Calculated properties

Compound; Space group; Case; Functional; Result
bcc Rb; -; +1.6% biaxial strain in the (001) plane, other dimensions held; GGA-PBEsol; "resistivity times mean free path, ρλ (in the basal plane) 25.46 10⁻¹⁶ Ω m²; resistivity times mean free path, ρλ (along c) 25.68 10⁻¹⁶ Ω m²; energy relative to the unstrained cell 0.698 meV/atom; mean in-plane stress, positive in tension 0.084 GPa"
RuAgRh₂; #156; -; GGA-PBEsol; "resistivity times mean free path, ρλ (in the basal plane) 5.412 10⁻¹⁶ Ω m²; resistivity times mean free path, ρλ (along c) 9.960 10⁻¹⁶ Ω m²"
γ-CuTi-type ZrAg; -; at 6 GPa; r²SCAN; "resistivity times mean free path, ρλ (in the basal plane) 11.65 10⁻¹⁶ Ω m²; resistivity times mean free path, ρλ (along c) 16.00 10⁻¹⁶ Ω m²"
TiN; -; +2% uniaxial strain along [111], other dimensions held; RPBE; "resistivity times mean free path, ρλ (in the basal plane) 6.125 10⁻¹⁶ Ω m²; resistivity times mean free path, ρλ (along c) 6.457 10⁻¹⁶ Ω m²; energy relative to the unstrained cell 5.437 meV/atom; uniaxial stress, positive in tension 9.180 GPa"
Mo; -; +3% uniaxial strain along [111], other dimensions held; revPBE; "resistivity times mean free path, ρλ (in the basal plane) 6.447 10⁻¹⁶ Ω m²; resistivity times mean free path, ρλ (along c) 6.364 10⁻¹⁶ Ω m²; energy relative to the unstrained cell 16.09 meV/atom; uniaxial stress, positive in tension 10.02 GPa"
Ag; -; -3% biaxial strain in the (001) plane; WC; "resistivity times mean free path, ρλ (in the basal plane) 8.409 10⁻¹⁶ Ω m²; resistivity times mean free path, ρλ (along c) 8.305 10⁻¹⁶ Ω m²; mean in-plane stress, positive in tension -3.286 GPa"
beta-Sn; I41/amd; +4.5% biaxial strain in the (001) plane, other dimensions held; r²SCAN; "resistivity times mean free path, ρλ (in the basal plane) 8.283 10⁻¹⁶ Ω m²; resistivity times mean free path, ρλ (along c) 10.02 10⁻¹⁶ Ω m²; energy relative to the unstrained cell 38.29 meV/atom; mean in-plane stress, positive in tension 4.419 GPa"
gamma-TiAl; -; -1.5% biaxial strain in the (001) plane; r²SCAN; "resistivity times mean free path, ρλ (in the basal plane) 8.143 10⁻¹⁶ Ω m²; resistivity times mean free path, ρλ (along c) 10.81 10⁻¹⁶ Ω m²; energy relative to the unstrained cell 4.514 meV/atom; mean in-plane stress, positive in tension -2.907 GPa"
PtCu; #194; -; r²SCAN; "resistivity times mean free path, ρλ (in the basal plane) 8.145 10⁻¹⁶ Ω m²; resistivity times mean free path, ρλ (along c) 6.902 10⁻¹⁶ Ω m²"
PtAl; #141; -; GGA-PBEsol; "resistivity times mean free path, ρλ (in the basal plane) 12.20 10⁻¹⁶ Ω m²; resistivity times mean free path, ρλ (along c) 21.17 10⁻¹⁶ Ω m²"
TiTaC2; P4/mmm; -; DFT-LDA; "resistivity times mean free path, ρλ (in the basal plane) 9.404 10⁻¹⁶ Ω m²; resistivity times mean free path, ρλ (along c) 9.399 10⁻¹⁶ Ω m²"
TiCd; P4/nmm; -; GGA-PBEsol; "resistivity times mean free path, ρλ (in the basal plane) 12.80 10⁻¹⁶ Ω m²; resistivity times mean free path, ρλ (along c) 19.89 10⁻¹⁶ Ω m²"
NiCuAl; #107; -; r²SCAN; "resistivity times mean free path, ρλ (in the basal plane) 7.185 10⁻¹⁶ Ω m²; resistivity times mean free path, ρλ (along c) 7.899 10⁻¹⁶ Ω m²"
In; I4/mmm; -; GGA-PBEsol; "resistivity times mean free path, ρλ (in the basal plane) 6.688 10⁻¹⁶ Ω m²; resistivity times mean free path, ρλ (along c) 7.515 10⁻¹⁶ Ω m²"
Hf₂ZrC₂N; #164; -; r²SCAN; "resistivity times mean free path, ρλ (in the basal plane) 13.53 10⁻¹⁶ Ω m²; resistivity times mean free path, ρλ (along c) 28.90 10⁻¹⁶ Ω m²; Poisson's ratio (Hill average) 0.193; longitudinal speed of sound in a polycrystal 6.829 km/s; transverse speed of sound in a polycrystal 4.212 km/s; elastic Debye temperature 597.3 K"
B2 RuAl; #221; -1.5% biaxial strain in the (111) plane; GGA-PBEsol; "resistivity times mean free path, ρλ (in the basal plane) 5.353 10⁻¹⁶ Ω m²; resistivity times mean free path, ρλ (along c) 5.533 10⁻¹⁶ Ω m²; energy relative to the unstrained cell 8.448 meV/atom; mean in-plane stress, positive in tension -7.031 GPa"
rock-salt NbC; Fm-3m; +0.75% uniaxial strain along [001]; GGA-PBEsol; "resistivity times mean free path, ρλ (in the basal plane) 7.090 10⁻¹⁶ Ω m²; resistivity times mean free path, ρλ (along c) 7.130 10⁻¹⁶ Ω m²; energy relative to the unstrained cell 1.220 meV/atom; uniaxial stress, positive in tension 4.818 GPa"
body-centered cubic V; -; +0.5% uniaxial strain along [001]; GGA-PBEsol; "resistivity times mean free path, ρλ (in the basal plane) 3.371 10⁻¹⁶ Ω m²; resistivity times mean free path, ρλ (along c) 3.408 10⁻¹⁶ Ω m²; energy relative to the unstrained cell 0.141 meV/atom; uniaxial stress, positive in tension 0.783 GPa"
Ti₃Ru₂Al; #123; -; GGA-PBEsol; "resistivity times mean free path, ρλ (in the basal plane) 17.34 10⁻¹⁶ Ω m²; resistivity times mean free path, ρλ (along c) 18.98 10⁻¹⁶ Ω m²; Poisson's ratio (Hill average) 0.305; longitudinal speed of sound in a polycrystal 6.357 km/s; transverse speed of sound in a polycrystal 3.369 km/s; elastic Debye temperature 458.3 K"
fluorite-type NbH₂; #225; +2.4% uniaxial strain along [001], other dimensions held; RPBE; "resistivity times mean free path, ρλ (in the basal plane) 8.550 10⁻¹⁶ Ω m²; resistivity times mean free path, ρλ (along c) 7.535 10⁻¹⁶ Ω m²"
PtCu₂; #139; -; GGA-PBEsol; "resistivity times mean free path, ρλ (in the basal plane) 7.295 10⁻¹⁶ Ω m²; resistivity times mean free path, ρλ (along c) 10.26 10⁻¹⁶ Ω m²"
rock-salt TaC; #225; -1.6% biaxial strain in the (001) plane; GGA-PBEsol; "resistivity times mean free path, ρλ (in the basal plane) 6.697 10⁻¹⁶ Ω m²; resistivity times mean free path, ρλ (along c) 6.886 10⁻¹⁶ Ω m²; energy relative to the unstrained cell 15.12 meV/atom; mean in-plane stress, positive in tension -14.74 GPa"
tetragonal LaC₂; #139; at 12 GPa; r²SCAN; "resistivity times mean free path, ρλ (in the basal plane) 13.84 10⁻¹⁶ Ω m²; resistivity times mean free path, ρλ (along c) 9.012 10⁻¹⁶ Ω m²"
D022 TiAl₃; -; -; r²SCAN; "resistivity times mean free path, ρλ (in the basal plane) 14.00 10⁻¹⁶ Ω m²; resistivity times mean free path, ρλ (along c) 15.68 10⁻¹⁶ Ω m²"
alpha-Ti; P63/mmc; -; r²SCAN; "resistivity times mean free path, ρλ (in the basal plane) 13.09 10⁻¹⁶ Ω m²; resistivity times mean free path, ρλ (along c) 10.48 10⁻¹⁶ Ω m²"
AlB2-type ScB₂; -; -; GGA-PBEsol; "resistivity times mean free path, ρλ (in the basal plane) 9.065 10⁻¹⁶ Ω m²; resistivity times mean free path, ρλ (along c) 10.87 10⁻¹⁶ Ω m²"
Ti₂CO; #166; on the lattice of Ti2CN; GGA-PBEsol; "resistivity times mean free path, ρλ (in the basal plane) 6.646 10⁻¹⁶ Ω m²; resistivity times mean free path, ρλ (along c) 17.51 10⁻¹⁶ Ω m²"
Pd; -; -3% biaxial strain in the (001) plane, other dimensions held; GGA-PBEsol; "resistivity times mean free path, ρλ (in the basal plane) 3.758 10⁻¹⁶ Ω m²; resistivity times mean free path, ρλ (along c) 3.809 10⁻¹⁶ Ω m²; energy relative to the unstrained cell 38.85 meV/atom; mean in-plane stress, positive in tension -15.62 GPa"
MoSiC₂; #115; -; DFT-LDA; "resistivity times mean free path, ρλ (in the basal plane) 7.499 10⁻¹⁶ Ω m²; resistivity times mean free path, ρλ (along c) 9.337 10⁻¹⁶ Ω m²"
α-TiAu; -; -; GGA-PBEsol; "resistivity times mean free path, ρλ (in the basal plane) 11.18 10⁻¹⁶ Ω m²; resistivity times mean free path, ρλ (along c) 25.97 10⁻¹⁶ Ω m²"
hcp Zr; -; -; r²SCAN; "resistivity times mean free path, ρλ (in the basal plane) 16.53 10⁻¹⁶ Ω m²; resistivity times mean free path, ρλ (along c) 11.72 10⁻¹⁶ Ω m²"
RhCuAl2; P3m1; -; GGA-PBEsol; "resistivity times mean free path, ρλ (in the basal plane) 8.380 10⁻¹⁶ Ω m²; resistivity times mean free path, ρλ (along c) 9.142 10⁻¹⁶ Ω m²; Poisson's ratio (Hill average) 0.334; longitudinal speed of sound in a polycrystal 5.574 km/s; transverse speed of sound in a polycrystal 2.783 km/s; elastic Debye temperature 386.6 K"